Computed values

Task: estimate the PBE+D3(BJ) result for ordered GaTe₀.₅Se₀.₅ in #160 (+1.5% [11̄00] uniaxial strain).
Answer: unit cell dimension a 3.980 Å, unit cell dimension c 24.19 Å, volumetric mass density 5.242 g/cm³, mean nearest-neighbour distance 2.514 Å, minimum distance from Te to its nearest neighbors 2.639 Å and longest Te bond length in the first coordination shell 2.646 Å

Task: estimate the DFT (PBE) result for TiCuAl₂ in #44 (+4.5% [010] uniaxial strain).
Answer: unit cell dimension a 2.722 Å, lattice parameter b 9.268 Å, unit cell dimension c 4.894 Å, volumetric mass density 4.448 g/cm³, mean nearest-neighbour distance 2.671 Å and minimum distance from Cu to its nearest neighbors 2.654 Å

Task: estimate the DFT (PBEsol) result for PbCd2S3 in Cc (-2.4% uniaxial strain along [010]).
Answer: unit cell dimension a 7.531 Å, lattice parameter b 13.26 Å, unit cell dimension c 7.018 Å, volumetric mass density 5.380 g/cm³, mean nearest-neighbour distance 2.554 Å and minimum distance from Cd to its nearest neighbors 2.514 Å

Q: What does DFT (PBEsol) give for Pt₂PdNiSi₄ in #6?
A: The unit cell dimension a is 5.426 Å, the lattice parameter b is 3.519 Å, the unit cell dimension c is 5.894 Å, the volumetric mass density is 9.852 g/cm³, the mean nearest-neighbour distance is 2.372 Å and the lattice parameter β (conventional cell) is 90.12 degrees.